| crystal | case | method | remark | result |
|---|---|---|---|---|
| non-crystalline AlOF | ligand transfer F* + SiCl3(CH3) → Cl* + SiFCl2(CH3), which hands Cl to a top Al atom (originally bonded to 4 F and 2 O), 1.39 nm² cell | r²SCAN+rVV10 | not checked against measurements; one site of one small amorphous model; the starting site has a lower form | binding energy of the reactant on the surface before reaction (negative if bound) -0.68 eV; ΔE (separated reactants → separated products) -0.19 eV; ΔE_rxn (separated reactants → adsorbed products, before desorption) -1.03 eV; desorption energy of the volatile product 0.84 eV |
| β-Si3N4(0001) functionalized with 6.0 NH2 and 6.0 NH per square nanometer | reaction N-SiBr3* + NH3 → N-SiBr2(NH2)* + HBr (co-reactant's ligand exchange; following N-H* + SiBr4 → N-SiBr3* + HBr; the grafted Si is bonded to one NH of the surface), 1.50 nm² cell | rev-vdW-DF2//r²SCAN+rVV10 | not checked against measurements | reactant Ead (negative for exothermic adsorption) -0.38 eV; reaction energy with reactants and products at infinite separation 0.30 eV; reaction energy from separated reactants to separated products at the most favorable site found 0.24 eV; energy of the adsorbed products relative to the separated reactants, prior to desorption -0.04 eV; E_des of the gas-phase product 0.34 eV |
| fluorinated β-Ga2O3(010) with 11.6 F/nm² | ligand transfer F* + Htfac → tfac* + HF (tfac = trifluoroacetylacetonate), which hands tfac to a top Ga atom (originally bonded to 3 F and 2 O), 1.37 nm² cell | HSE06-D3(BJ)//r²SCAN+rVV10 | not checked against measurements; the surface is metastable, as it has a lower form | binding energy of the reactant on the surface before reaction (negative if bound) -1.59 eV; ΔE (separated reactants → separated products) -0.69 eV; energy of reaction from isolated reactants to desorbed products, with the surface in its most stable structure found -0.79 eV |
| m-ZrO2(-111) surface, adsorbate-free | reaction TiCl4 → TiCl3* + Cl* (dissociative adsorption), 1.33 nm² cell | RPBE//r²SCAN+rVV10 | not checked against measurements | reactant Ead (negative for exothermic adsorption) -0.94 eV; ΔE from reactants at infinite separation to product -0.67 eV; reaction energy from the separated reactants to the product, at the best site found -0.86 eV |
| clean In0.5Ga0.5As(110) | reaction AsH3(g) → AsH2* + H* (dissociative adsorption; AsH2 goes to the Ga atom and H to the As atom) at two bonded surface atoms (bare Ga and bare As), 1.46 nm² cell | HSE06-D3(BJ)//r²SCAN+rVV10 | not checked against measurements; one random arrangement of the alloy | pre-reaction adsorption energy, negative when bound -0.77 eV; overall reaction energy, from the separated reactants to the product -0.41 eV; reaction energy at the most stable site found, from separated reactants to product -0.89 eV |
| otherwise H-passivated Ge(110) surface | reaction Ga(C2H5)3(g) → Ga(C2H5)2* + C2H5* (dissociative adsorption) at two bonded surface atoms (bare Ge and bare Ge), 1.36 nm² cell | HSE06-D3(BJ)//r²SCAN+rVV10 with a ωB97M-V cluster correction | not checked against measurements | pre-reaction adsorption energy, negative when bound -0.85 eV; overall reaction energy, from the separated reactants to the product -2.29 eV |
| stepped 4H-SiC(0001) surface with bilayer steps, H-terminated except at the reaction site | reaction H(g) + NH2* → NH* + H2(g) (abstraction by a radical) at a surface C atom at a step's edge, a neighbouring C bears H, 2.62 nm² cell | ωB97M-V//r²SCAN+rVV10 | not checked against measurements | pre-reaction adsorption energy, negative when bound 0.03 eV; ΔE_rxn from the separated reactants to the adsorbed products, prior to desorption -0.58 eV; desorption energy of the gas-phase product 0.08 eV |
| Si(111), with one OH on each top Si atom | reaction O-H* + AlMe3 → O-AlMe2* + CH4 (first ligand exchange), 1.15 nm² cell | HSE06-D3(BJ)//r²SCAN+rVV10 | not checked against measurements | reactant Ead (negative for exothermic adsorption) -1.14 eV; reaction energy with reactants and products at infinite separation -2.33 eV; reaction energy from separated reactants to separated products at the most favorable site found -2.39 eV; energy of the adsorbed products relative to the separated reactants, prior to desorption -2.16 eV |